DFT results

| Crystal | System | Theory | Remark | Result |
|---|---|---|---|---|
| 4H-SiC(0001), with one OH on each top Si atom | Mo(CO)6 adsorbed, 0.98 nm² cell | transition-state theory on optB88-vdW//r2SCAN+rVV10 | not checked against measurements; on the hexagonally stacked one of this polytype's two terraces | lg(k$_{des}$/s⁻¹), molecular desorption, T = 150 °C 12.0; lg(k$_{des}$/s⁻¹), molecular desorption, T = 250 °C 12.9 |
| non-crystalline Al$_2$O$_3$ layer over a non-crystalline Si$_3$N$_4$ underlayer | Si atom (bonded to 3 O at 1.62 to 1.65 Å and 1 N at 1.69 Å; 0.1 Å into the amorphous Si3N4 from the interface) in a stack | PBEsol ΔSCF on HSE06 geometries | atoms' shifts narrowly missed their lab check; one small model of the interface; the frozen core made Si's shifts 12% too large in test molecules | Si 2p core-electron binding energy shift (ΔCEBE), with the a-Si$_3$N$_4$ interior average set to zero 1.16 eV; initial-state component of the silicon 2p chemical shift from the mean peak position inside the amorphous Si$_3$N$_4$ 0.61 eV; final-state (relaxation) component of the Si 2p chemical shift referenced to the mean peak position inside the amorphous Si$_3$N$_4$ 0.55 eV |
| the gas-phase reaction Ir(EtCp)(chd) + NH3 → Ir(NH2)(chd) + EtCpH | chd: 1,3-cyclohexadiene | ωB97M(2)//PBE0-D3(BJ) | not checked against measurements; the saddle lies below the separated products; the barrier from the reactants' complex may be much higher | single-step enthalpy of the transition state relative to separated reactants at 298 K 176.8 kJ/mol |
| the gas-phase reaction GaH3(py) → GaH3 + pyridine | py: pyridine | a collision-limit estimate on CCSD(T)//PBE0-D3(BJ) | not checked against measurements | log10 of the upper-bound first-order rate constant (s⁻¹) in the high-pressure limit at 200 °C 6.1; log10 of the upper-bound first-order rate constant (s⁻¹) in the high-pressure limit at 300 °C 7.9; log10 of the upper-bound first-order rate constant (s⁻¹) in the high-pressure limit at 400 °C 9.2 |
| molecular O$_2$ interstitial defect in a-Ga$_2$O$_3$ | - | HSE06 (relaxed in HSE06) | a learned potential made the glass; not checked against measurements, and a related check on crystals missed | standard deviation among sites neighboring voids of the 0/-2 charge-state transition level 0.26 eV; standard deviation among sites neighboring voids of the 0/-1 charge-state transition level 0.43 eV; standard deviation among sites neighboring voids of the -1/-2 charge-state transition level 0.38 eV |
| substitutional F on the O site in amorphous In-Ga-O (In:Ga = 1:2) | at an O site originally bonded to Ga at 1.88 Å, Ga at 1.91 Å, Ga at 1.95 Å, Fermi level at the conduction band minimum, against ½F2 and ½O2 | r2SCAN | a learned potential made the glass; not checked against measurements; one site in one model | defect formation energy, q = +1 -0.64 eV |
| hydroxylated m-ZrO$_2$(-111) at a bridging OH coverage of 4.5 nm⁻² | C atom (bonded to 3 H and Si; one of 3 alike) of intact adsorbed SiMe3(NMe2), coverage 0.75 per nm² | PBEsol ΔSCF on r2SCAN+rVV10 geometries | its lab check passed, but had no case like this; a bond of the surface opens | C 1s core-electron binding energy (CEBE) from the adsorbate-free substrate's vacuum level on a scale anchored to one measured line 289.20 eV |
| amorphous Ga-Zn oxide (Ga:Zn = 1:2) | O atom (neighbours Ga at 1.85 Å (which has 4 O), Zn at 1.98 Å (4 O), Zn at 2.05 Å (3 O), Zn at 2.13 Å (3 O); 3.21 Å from the defect) at an O vacancy (charge +1; the missing O was bonded to 1 Ga and 3 Zn; nearest metals Zn at 2.0 Å, Zn at 2.1 Å, Zn at 2.3 Å, Zn at 3.0 Å and Ga at 3.0 Å) | HSE06 on r2SCAN geometries | not checked against measurements; a learned potential made the glass; this form is never the stable one in HSE06 | Fermi contact coupling A$_{iso}$ of ¹⁷O -44.5 MHz; oxygen-17 principal hyperfine parameter A of smallest magnitude -32.2 MHz; ¹⁷O hyperfine coupling A$_{yy}$ (intermediate-magnitude principal value) -32.5 MHz; ¹⁷O HFC tensor principal value of greatest magnitude -68.7 MHz |